Simulation summary

Crystal  System  Theory  Remark  Thermochemical threshold energy at 0 K [eV]
fragmentation of a free Co(SiH3) molecule into Co⁺ + SiH3⁻ by inelastic electron scattering  -  r2SCAN-D4//ωB97X-D3(BJ)  not checked against measurements  9.11
gas-phase dissociative electron attachment e⁻ + Ga(acac)3 → Ga(acac)2⁻ (rearranged) + acac  acac: acetylacetonato  r2SCAN-D4//ωB97X-D3(BJ)  not checked against measurements  2.45
gas-phase dissociative ionization e⁻ + La(tBu)Cl2 → LaCl2 + tBu⁺ + 2 e⁻  -  B2GP-PLYP-D3(BJ)//ωB97X-D3(BJ)  not checked against measurements  9.23
the gas-phase dissociative ionization e⁻ + AlCl(NMe2)2 → Al(NMe2)2 + Cl⁺ + 2 e⁻  -  r2SCAN-D4//ωB97X-D3(BJ)  not checked against measurements  18.16
gas-phase dissociative electron attachment e⁻ + Nb(NtBu)Br2 → NbBr2⁻ + NtBu  -  B2GP-PLYP-D3(BJ)//ωB97X-D3(BJ)  not checked against measurements; a ground state's spin is unsure  4.23
the gas-phase dissociative ionization e⁻ + ZrCl2(NH2) → ZrCl2 + NH2⁺ + 2 e⁻  -  r2SCAN-D4//ωB97X-D3(BJ)  not checked against measurements  15.50
gas-phase dissociative ionization e⁻ + Zn(NEtMe)2 → Zn(NEtMe)⁺ + NEtMe + 2 e⁻  -  B2GP-PLYP-D3(BJ)//ωB97X-D3(BJ)  not checked against measurements  10.24
fragmentation of gaseous Mo(PF3) into Mo⁻ and PF3 upon electron attachment  -  B2GP-PLYP-D3(BJ)//ωB97X-D3(BJ)  not checked against measurements; a ground state's spin is unsure  -0.30